5-layer stack of WS2 in AbA BcB CaC AcA CbC stacking, stacking order: bottom → top, anions: uppercase by HSE06 on r²SCAN+rVV10 geometries (remark: not checked against measurements) -> mean electrostatic potential at layer 2's atoms minus layer 1's (from the bottom) -41.8 mV, mean electrostatic potential at layer 3's atoms minus layer 2's (from the bottom) -49.5 mV, mean electrostatic potential at layer 4's atoms minus layer 3's (from the bottom) -0.5 mV, mean electrostatic potential at layer 5's atoms minus layer 4's (from the bottom) -54.0 mV
5-layer stack of BN in Ab Bc Cb Bc Cb stacking, stacking order: bottom → top, anions: uppercase by optB86b-vdW (remark: not checked against measurements) -> mean electrostatic potential at layer 2's atoms minus layer 1's (from the bottom) 161.1 mV, mean electrostatic potential at layer 3's atoms minus layer 2's (from the bottom) 6.0 mV, mean electrostatic potential at layer 4's atoms minus layer 3's (from the bottom) -1.0 mV, mean electrostatic potential at layer 5's atoms minus layer 4's (from the bottom) -23.9 mV
4L-MoS2 (AbA BcB CaC AcA), stacking order: bottom → top, anions: uppercase by optB86b-vdW (remark: not checked against measurements) -> mean electrostatic potential at layer 2's atoms minus layer 1's (from the bottom) -50.3 mV, mean electrostatic potential at layer 3's atoms minus layer 2's (from the bottom) -59.5 mV, mean electrostatic potential at layer 4's atoms minus layer 3's (from the bottom) -9.2 mV
stack of 4 MoSe2 monolayers arranged as AbA CaC AcA CaC, stacking order: bottom → top, anions: uppercase by rev-vdW-DF2 (remark: not checked against measurements) -> mean electrostatic potential at layer 2's atoms minus layer 1's (from the bottom) 61.7 mV, mean electrostatic potential at layer 3's atoms minus layer 2's (from the bottom) 0.6 mV, mean electrostatic potential at layer 4's atoms minus layer 3's (from the bottom) -9.7 mV
a 3-layer stack of WSe2 in AbA BaB AbA stacking, sites lettered from the bottom, anions in capitals by optB86b-vdW (remark: not checked against measurements) -> mean electrostatic potential at layer 2's atoms minus layer 1's (from the bottom) 8.8 mV, mean electrostatic potential at layer 3's atoms minus layer 2's (from the bottom) -8.8 mV
5-layer stack of InSe in AbbA BccB CaaC AbbA BccB stacking, stacking order: bottom → top, anions: uppercase by LDA (remark: not checked against measurements) -> mean electrostatic potential at layer 2's atoms minus layer 1's (from the bottom) 8.4 mV, mean electrostatic potential at layer 3's atoms minus layer 2's (from the bottom) -6.8 mV, mean electrostatic potential at layer 4's atoms minus layer 3's (from the bottom) -12.2 mV, mean electrostatic potential at layer 5's atoms minus layer 4's (from the bottom) -33.1 mV
a 4-layer stack of H-MoTe2 in AbA BcB CbC BcB stacking, sites lettered from the bottom, anions in capitals by rev-vdW-DF2 with spin-orbit coupling (remark: not checked against measurements) -> mean electrostatic potential at layer 2's atoms minus layer 1's (from the bottom) -47.5 mV, mean electrostatic potential at layer 3's atoms minus layer 2's (from the bottom) -2.0 mV, mean electrostatic potential at layer 4's atoms minus layer 3's (from the bottom) -8.4 mV